1. rhombohedral In2SbAlAs4 (R3m, #160): r2SCAN softest optical mode frequency at q = 0 (negative if unstable) 41.58 cm⁻¹
2. trigonal MgCd3Hg2S6 (P3m1, #156): PBEsol softest optical mode frequency at q = 0 (negative if unstable) 21.70 cm⁻¹
3. rhombohedral Sc2Zn3Ge (R-3m, #166): MACE-MPA-0 (machine-learned potential) softest optical mode frequency at q = 0 (negative if unstable) 83.68 cm⁻¹
4. hexagonal Sr2NiCuSb2 (P-6m2, #187): SevenNet-l3i5 (machine-learned potential) softest optical mode frequency at q = 0 (negative if unstable) 45.41 cm⁻¹
5. tetragonal VRhZn (P4/nmm, #129), ε_biax = -1% in the (001) plane: HSE06 softest optical mode frequency at q = 0 (negative if unstable) 89.10 cm⁻¹
6. orthorhombic TaIrAu (Imm2, #44): SevenNet-0 (machine-learned potential) (remark: doubtful: it relaxed to a cell whose proportions differ from the given one's by over 8%) softest optical mode frequency at q = 0 (negative if unstable) 67.05 cm⁻¹
7. hexagonal NiCu2Sn2 (P-6m2, #187), fixed PdCu2Sn2 cell: r2SCAN softest optical mode frequency at q = 0 (negative if unstable) 65.07 cm⁻¹
8. MgHf2Rh (P4mm), at 6 GPa: PBEsol softest optical mode frequency at q = 0 (negative if unstable) 123.2 cm⁻¹
9. tetragonal Mg2TaIn (P4/mmm, #123): HSE06 softest optical mode frequency at q = 0 (negative if unstable) 127.9 cm⁻¹
10. monoclinic Sr6CuN (C2/m, #12): PET-MAD-S 1.6 (machine-learned potential) softest optical mode frequency at q = 0 (negative if unstable) 57.38 cm⁻¹
11. Hg4CdSeTe4 (R3m), +2.4% shear strain between [11-20] and [0001]: PET-OMat-S+D3(BJ) (machine-learned potential) softest optical mode frequency at q = 0 (negative if unstable) 14.30 cm⁻¹
12. Y2S2BrI (Pmm2), on the lattice of Sc2S2BrI: HSE06+D3(BJ) softest optical mode frequency at q = 0 (negative if unstable) 29.40 cm⁻¹
13. tetragonal AgInGeSe4 (I-4, #82), +1.5% [001] uniaxial strain: PBEsol softest optical mode frequency at q = 0 (negative if unstable) 48.82 cm⁻¹
14. trigonal elemental selenium (P3121, #152), at a pressure of 6 GPa: rev-vdW-DF2 softest optical mode frequency at q = 0 (negative if unstable) 137.7 cm⁻¹
15. trigonal In5GaP5As (P3m1, #156), ε_biax = -2% in the (11-20) plane: PBEsol softest optical mode frequency at q = 0 (negative if unstable) 30.45 cm⁻¹
16. Li5Cu3 (P4/mmm): PET-OMAD-S (machine-learned potential) softest optical mode frequency at q = 0 (negative if unstable) 34.28 cm⁻¹
17. Cu2Si (Fm-3m), on the lattice of Cu2Ge: LDA softest optical mode frequency at q = 0 (negative if unstable) 145.8 cm⁻¹
18. YClBr2 (C2/m), +2.25% biaxial strain in the (001) plane, other dimensions held: PET-MAD-S 1.6+D3(BJ) (machine-learned potential) softest optical mode frequency at q = 0 (negative if unstable) 39.59 cm⁻¹
19. anti-K2NiF4-type Ca4Bi2O: vdW-DF-cx softest optical mode frequency at q = 0 (negative if unstable) 60.64 cm⁻¹
20. BaCu2InS4 (I-42m): PBEsol softest optical mode frequency at q = 0 (negative if unstable) 62.85 cm⁻¹
21. zinc-blende cadmium(II) telluride, -0.8% [110] uniaxial strain: PBEsol+D3 softest optical mode frequency at q = 0 (negative if unstable) 156.8 cm⁻¹
22. orthorhombic MgVO3 (Cmcm, #63), ε_biax = +0.8% in the (100) plane: HSE06 softest optical mode frequency at q = 0 (negative if unstable) 106.7 cm⁻¹
23. tetragonal LiBiOSe (P4/nmm, #129), under biaxial strain of -2.25% in the (001) plane, other dimensions fixed: PBEsol softest optical mode frequency at q = 0 (negative if unstable) 69.99 cm⁻¹, orientationally averaged electronic relative permittivity εr,∞ 8.764, static refractive index n(0) averaged over directions 2.960, optical birefringence (extraordinary minus ordinary) -0.322
24. Cu2ZnBr4 (P-42m): GFN1-xTB (tight binding) softest optical mode frequency at q = 0 (negative if unstable) 57.65 cm⁻¹
25. rhombohedral InGa4N2As3 (R3m, #160): PET-OMat-S (machine-learned potential) softest optical mode frequency at q = 0 (negative if unstable) 40.05 cm⁻¹
26. rhombohedral Ge5S2Se3 (R-3m, #166): LDA softest optical mode frequency at q = 0 (negative if unstable) -102.3 cm⁻¹
27. hexagonal Hf6PtAl2 (P-62m, #189), at a pressure of 6 GPa: r2SCAN softest optical mode frequency at q = 0 (negative if unstable) 88.29 cm⁻¹
28. cubic Rb2CaMgF6 (Fm-3m, #225), at a pressure of 1.5 GPa: LDA softest optical mode frequency at q = 0 (negative if unstable) 64.56 cm⁻¹
29. monoclinic ZrTiSe4 (P2/m, #10), -3% [010] uniaxial strain: optB88-vdW softest optical mode frequency at q = 0 (negative if unstable) -100.0 cm⁻¹
30. orthorhombic Rb4Li2BiSb (Amm2, #38), -1.5% [001] uniaxial strain: PET-OMat-S (machine-learned potential) softest optical mode frequency at q = 0 (negative if unstable) 37.22 cm⁻¹
31. rhombohedral NaFeS3 (R-3, #148), ε_biax = -2% in the (0001) plane: PBEsol softest optical mode frequency at q = 0 (negative if unstable) 19.55 cm⁻¹
32. TlCu3O2 (P2): MACE-MPA-0 (machine-learned potential) softest optical mode frequency at q = 0 (negative if unstable) 21.38 cm⁻¹